Computed values

HSE06 hybrid DFT gives PdSr2O4 [#139] a calculated E_gap of 0.0 eV.

HSE06 hybrid DFT predicts that tin monoxide [#64] has a calculated E_gap of 2.1 eV. In the lab, SnO (P4/nmm) shows a band gap of 0.7 eV.

HSE06 hybrid DFT gives CuNaO [#139] a calculated E_gap of 2.7 eV.

HSE06 hybrid DFT gives Ga5Re [#64] a calculated E_gap of 0.0 eV.

HSE06 hybrid DFT gives Ta2TiMg2N6 [#12] a calculated E_gap of 1.7 eV.

r2SCAN meta-GGA gives OsCeNaH6 [#216] a calculated E_gap of 0.8 eV.

r2SCAN meta-GGA gives SrRh [Cmcm] a calculated E_gap of 0.0 eV.

r2SCAN meta-GGA gives Ni2Pd3 [C2/c] a calculated E_gap of 0.0 eV.

HSE06 hybrid DFT predicts that ilmenite-type zinc metatitanate has a calculated E_gap of 4.8 eV. Experiment gives it a band gap of 3.06 eV.

HSE06 hybrid DFT gives Na3MoF6 [P21/c] a calculated E_gap of 4.5 eV.

r2SCAN meta-GGA gives Ru5NiZr6 [#71] a calculated E_gap of 0.0 eV.

HSE06 hybrid DFT gives C26H10F2N4Se2 [P-1] a calculated E_gap of 0.8 eV.

r2SCAN meta-GGA predicts that Cu6PdGe [#187] has a calculated E_gap of 0.0 eV.

HSE06 hybrid DFT predicts that InNa2RbBr4 [#10] has a calculated E_gap of 3.5 eV.

HSE06 hybrid DFT gives AcCuSbH [P3m1] a calculated E_gap of 0.8 eV.

r2SCAN meta-GGA gives Nb4C2AsP [P-6m2] a calculated E_gap of 0.0 eV.